Computed values

hydrogenated amorphous silicon, with 10% H (modelled as H12Si108), one H2O molecule by PBE0-D3(BJ) on r2SCAN+rVV10 geometries (remark: not checked against measurements; a learned potential made the glass; for the intact gas, which may also react with the glass) → insertion energy at the most favorable site (from the gas phase, negative when bound, median across 5 cells) -0.44 eV
free-standing rutile (P42/mnm) SnO2(101) slab with 6 cation layers, in-plane lattice: relaxed, reference area: as cut, surfaces: bare by r2SCAN+rVV10 (remark: not checked against measurements) → surface energy (mean of both faces) 1.90 J/m², ΔE vs. bulk rutile (P42/mnm) 536.1 meV per cation, magnitude of the vacuum potential step across the slab 0.00 eV
Cu (copper) (space group Fm-3m, No. 225), S adatom on the (111) surface, unreconstructed vicinal (557) surface, close-packed A-type steps (square microfacet), terrace width 12.4 Å, one S per 7.6 Å of step length, S at a mid-terrace fcc hollow site, bound to 3 terrace Cu atoms by PBEsol → perpendicular distance d⊥ above the bulk-terminated terrace 1.60 Å, d_min(S-Cu) 2.20 Å
gas-phase reaction NbI3 → NbI2 + I by CCSD(T)//PBE0-D3(BJ) (remark: not checked against measurements) → bond dissociation enthalpy (BDE) at 298 K 282.9 kJ mol⁻¹
aqueous-phase OH⁻ attack cleaving the Ge–N linkage of the Ge(OH)3-NH2 cluster representing an oxidized germanium nitride surface, 1 M etchant, 3 more waters treated explicitly, associative channel by ωB97M-V/C-PCM//B3LYP-D4 (remark: this method missed its lab check) → G_rel of the reactant complex (RC) at 25 °C, with the infinitely separated reactants set to zero -4.6 kJ mol⁻¹, Gibbs energy of activation for TS1 measured from the separated reactants (Ge-O formation and H transfer, 25 °C) 20.2 kJ mol⁻¹, Gibbs free energy of the first intermediate (adduct) relative to the separated reactants at 25 °C -11.6 kJ mol⁻¹, ΔG of TS2 vs. separated reactants (H transfer, 25 °C) 7.8 kJ mol⁻¹, Gibbs energy ΔG of the 2nd intermediate (addition complex) relative to the infinitely separated reactants at 25 °C -6.1 kJ mol⁻¹, ΔG(TS3, H transfer) vs. separated reactants at 25 °C -4.0 kJ mol⁻¹
isolated system of one neutral sodium atom and one neutral argon atom, zero of energy at infinitely separated atoms, lowest electronic state obtained by scalar-relativistic PBE0 (remark: not checked against measurements) → two-body interaction energy at 2.6 Å separation 0.249 eV, two-body interaction energy at 2.8 Å separation 0.157 eV, two-body interaction energy at 3 Å separation 0.103 eV, two-body interaction energy at 3.25 Å separation 0.063 eV
isolated system of one neutral carbon atom and one neutral chromium atom, lowest electronic state found, positive when Cr carries the partial positive charge by scalar-relativistic r2SCAN → dipole moment at a separation of 1.4 Å 5.09 D
the gas-phase dissociative ionization e⁻ + Hf(OiPr)3 → Hf(OiPr)2 + OiPr⁺ (rearranged) + 2 e⁻ by PBE0-D3(BJ)//ωB97X-D3(BJ) (remark: not checked against measurements) → Eth (thermochemical, 0 K) 10.59 eV
splitting of a free IrF(NH2) molecule into neutral Ir(NH2) and F fragments by CCSD(T)//ωB97X-D3(BJ) (remark: not checked against measurements; a ground state's spin is unsure) → 0 K bond dissociation energy 4.75 eV
non-crystalline Ga-Zn oxide of metal composition Ga:Zn = 2:1, O atom (bonded to 3 Ga; to 2 Ga and 1 Zn without the defect; 1.63 Å from the defect) at an O vacancy (charge +2; the missing O was bonded to 3 Ga; nearest metals Ga at 2.0 Å, Ga at 2.2 Å, Ga at 2.4 Å, Zn at 3.1 Å and Ga at 3.1 Å) by r2SCAN (remark: such values missed their lab check; a learned potential made the glass) → NQCC C_Q for ¹⁷O 6.48 MHz, η (EFG) 0.38
the gas-phase dissociative ionization e⁻ + Pt(CO)2(PF3) → Pt(CO)2⁺ + PF3 + 2 e⁻ by PBE0-D3(BJ)//ωB97X-D3(BJ) (remark: not checked against measurements) → Eth (thermochemical, 0 K) 10.14 eV
interstitial O at the coincidence interface of Al3Sc(111) with Si-terminated 3C-SiC(111), A = 1.16 nm² per solute, coincidence lattice of 4:13 surface meshes, azimuthal rotation 13.9°, SiC strained by 4.1% and 4.1% by RPBE (remark: the same calculation in r2SCAN missed its lab check; an idealized interface, with no sites tried inside the SiC; the conductor would break within itself first; includes a transfer of charge that parted faces wouldn't have) → free-surface minus interface segregation energy per solute atom (Rice-Wang, negative = embrittling), with the solute on the SiC fracture surface 0.57 eV